H-atom loss on electron ionization of gaseous AlH₂Cl (products: AlHCl⁺ + H + 2 e⁻)
functional: ωB97M-V//ωB97X-D3(BJ)
remark: not checked against measurements
thermochemical reaction threshold ΔE(0 K): 10.92 eV

gas-phase ion-pair formation e⁻ + MoCp → Mo⁺ + Cp⁻ + e⁻
functional: r²SCAN-D4//ωB97X-D3(BJ)
remark: not checked against measurements
thermochemical reaction threshold ΔE(0 K): 7.88 eV

dissociative attachment process e + MoOF₂ → F⁻ + MoOF in the gas phase
functional: PBE0-D3(BJ)//ωB97X-D3(BJ)
remark: not checked against measurements
thermochemical reaction threshold ΔE(0 K): 2.22 eV

gas-phase dissociative ionization e⁻ + IrCp(CO)2 → IrCp(CO)⁺ + CO + 2 e⁻
functional: B2GP-PLYP-D3(BJ)//ωB97X-D3(BJ)
remark: not checked against measurements
thermochemical reaction threshold ΔE(0 K): 10.13 eV

the gas-phase ion-pair formation e⁻ + W(C2H4)(CO)4 → W(C2H4)(CO)3⁻ + CO⁺ + e⁻
functional: PBE0-D3(BJ)//ωB97X-D3(BJ)
remark: not checked against measurements
thermochemical reaction threshold ΔE(0 K): 14.07 eV

gas-phase EI fragmentation pathway RhF(OH) + e⁻ → Rh(OH) + F⁺ + 2e⁻
functional: ωB97M-V//ωB97X-D3(BJ)
remark: not checked against measurements
thermochemical reaction threshold ΔE(0 K): 21.74 eV

gas-phase ion-pair formation e⁻ + AlEtCl2 → AlEtCl⁺ + Cl⁻ + e⁻
functional: r²SCAN-D4//ωB97X-D3(BJ)
remark: not checked against measurements
thermochemical reaction threshold ΔE(0 K): 8.41 eV

electron-impact fragmentation of B(GeH₃)Cl₂ gas into the cation B(GeH₃)Cl⁺ and the atomic anion Cl⁻
functional: PBE0-D3(BJ)//ωB97X-D3(BJ)
remark: not checked against measurements
thermochemical reaction threshold ΔE(0 K): 8.45 eV

gas-phase DEA reaction GaBrI + e⁻ → GaBr⁻ + I
functional: PBE0-D3(BJ)//ωB97X-D3(BJ)
remark: not checked against measurements
thermochemical reaction threshold ΔE(0 K): 0.71 eV

dissociative attachment process e + CFClBr → Cl⁻ + CFBr in the gas phase
functional: ωB97M-V//ωB97X-D3(BJ)
remark: not checked against measurements
thermochemical reaction threshold ΔE(0 K): -1.04 eV

the gas-phase dissociative ionization e⁻ + B(NH2) → B⁺ + NH2 + 2 e⁻
functional: B2GP-PLYP-D3(BJ)//ωB97X-D3(BJ)
remark: not checked against measurements
thermochemical reaction threshold ΔE(0 K): 13.97 eV

gas-phase dissociative electron attachment e⁻ + NMe3 → NMe2⁻ + CH3, parent molecule: trimethylamine
functional: r²SCAN-D4//ωB97X-D3(BJ)
remark: not checked against measurements
thermochemical reaction threshold ΔE(0 K): 2.49 eV

gas-phase EI fragmentation pathway SiClBrI + e⁻ → SiClBr + I⁺ + 2e⁻
functional: ωB97M-V//ωB97X-D3(BJ)
remark: not checked against measurements
thermochemical reaction threshold ΔE(0 K): 11.53 eV

the gas-phase dissociative electron attachment e⁻ + IrCl(CO) → Ir(CO) + Cl⁻
functional: ωB97M-V//ωB97X-D3(BJ)
remark: not checked against measurements
thermochemical reaction threshold ΔE(0 K): -0.08 eV

gas-phase dissociative electron attachment e⁻ + Ta(NtBu)(NMe2)3 → Ta(NMe2)3 + NtBu⁻
functional: ωB97M-V//ωB97X-D3(BJ)
remark: not checked against measurements
thermochemical reaction threshold ΔE(0 K): 5.86 eV

F-atom loss on electron ionization of gaseous BFCl (products: BCl⁺ + F + 2 e⁻)
functional: ωB97M-V//ωB97X-D3(BJ)
remark: not checked against measurements
thermochemical reaction threshold ΔE(0 K): 15.23 eV

gas-phase dissociative electron attachment e⁻ + RhCp(C2H4) → Rh(C2H4) + Cp⁻
functional: ωB97M-V//ωB97X-D3(BJ)
remark: not checked against measurements
thermochemical reaction threshold ΔE(0 K): 1.34 eV

the gas-phase dissociative ionization e⁻ + TaO(OMe)3 → Ta(OMe)3 + O⁺ + 2 e⁻
functional: ωB97M-V//ωB97X-D3(BJ)
remark: not checked against measurements
thermochemical reaction threshold ΔE(0 K): 21.55 eV

gas-phase dissociative ionization e⁻ + MoCp(CO) → MoCp⁺ + CO + 2 e⁻
functional: CCSD(T)//ωB97X-D3(BJ)
remark: not checked against measurements; some of this molecule's thresholds have a large triples correction; a ground state's spin is unsure
thermochemical reaction threshold ΔE(0 K): 8.04 eV

gas-phase ion-pair formation e⁻ + SbH2(OEt) → SbH(OEt)⁺ + H⁻ + e⁻
functional: CCSD(T)//ωB97X-D3(BJ)
remark: not checked against measurements
thermochemical reaction threshold ΔE(0 K): 9.58 eV

gas-phase reaction e + Ru(CO)(N₂) → N₂⁺ + Ru(CO) + 2e
functional: r²SCAN-D4//ωB97X-D3(BJ)
remark: not checked against measurements
thermochemical reaction threshold ΔE(0 K): 16.65 eV

the gas-phase ion-pair formation e⁻ + Zn(allyl) → Zn⁺ + allyl⁻ + e⁻
functional: CCSD(T)//ωB97X-D3(BJ)
remark: not checked against measurements
thermochemical reaction threshold ΔE(0 K): 9.05 eV

gas-phase dissociative electron attachment e⁻ + Ta(NEt2)2 → Ta(NEt2)⁻ + NEt2
functional: r²SCAN-D4//ωB97X-D3(BJ)
remark: not checked against measurements
thermochemical reaction threshold ΔE(0 K): 3.63 eV

dissociative electron attachment to gas-phase As(SH) giving As⁻ + SH
functional: B2GP-PLYP-D3(BJ)//ωB97X-D3(BJ)
remark: not checked against measurements
thermochemical reaction threshold ΔE(0 K): 1.73 eV